LaPdPtZn intermetallic (space group R3m) by DFT-r2SCAN -> nearest neighbours (Pt–Zn) 2.60 Å, nearest neighbours (Pd–Zn) 2.62 Å, nearest neighbours (La–Pd) 3.08 Å
thallium strontium tin oxide Tl₂SrSnO₆ (space group R3) by DFT-r2SCAN -> nearest neighbours (Sn–O) 2.08 Å, nearest neighbours (Tl–O) 2.18 Å, nearest neighbours (Sr–O) 2.41 Å
Pd₅Cu₆Au intermetallic (space group Immm) by DFT-r2SCAN -> nearest neighbours (Pd–Cu) 2.57 Å, nearest neighbours (Cu–Au) 2.61 Å
Cu₇Ag intermetallic (space group Cmmm) by DFT-r2SCAN -> nearest neighbours (Cu–Cu) 2.49 Å, nearest neighbours (Cu–Ag) 2.59 Å
potassium platinum bromide K₂PtBr₆ (space group C2/m) by r2SCAN+rVV10 -> nearest neighbours (Pt–Br) 2.48 Å, nearest neighbours (K–Br) 3.32 Å
ZrSc₃C₂S₂ (space group P3m1) by DFT-r2SCAN -> nearest neighbours (Sc–C) 2.31 Å, nearest neighbours (Zr–C) 2.32 Å, nearest neighbours (Sc–S) 2.63 Å, nearest neighbours (Zr–S) 2.67 Å
cesium sodium thallium antimonide Cs₂NaTlSb₂ (space group Ibam) by r2SCAN+rVV10 -> nearest neighbours (Tl–Sb) 2.99 Å, nearest neighbours (Na–Sb) 3.21 Å, nearest neighbours (Cs–Sb) 3.81 Å
MgV₃O₁₃P₃ (space group P2₁) by r2SCAN+U -> nearest neighbours (P–O) 1.49 Å, nearest neighbours (V–O) 1.89 Å, nearest neighbours (Mg–O) 1.98 Å
Yb₃Ni intermetallic (space group Pnma) by DFT-r2SCAN -> nearest neighbours (Yb–Ni) 2.73 Å
scandium titanium arsenide Sc₂TiAs₃ (space group I4/mmm) by DFT-r2SCAN -> nearest neighbours (Ti–As) 2.61 Å, nearest neighbours (Sc–As) 2.68 Å
Ba2BiMgS5 (space group Cmc21) by r2SCAN+rVV10 -> nearest neighbours (Mg–S) 2.37 Å, nearest neighbours (Bi–S) 2.64 Å, nearest neighbours (Ba–S) 3.08 Å
CuSO4·3H2O (space group Cc) by r2SCAN+U -> nearest neighbours (H–O) 0.98 Å, nearest neighbours (S–O) 1.47 Å, nearest neighbours (Cu–O) 1.95 Å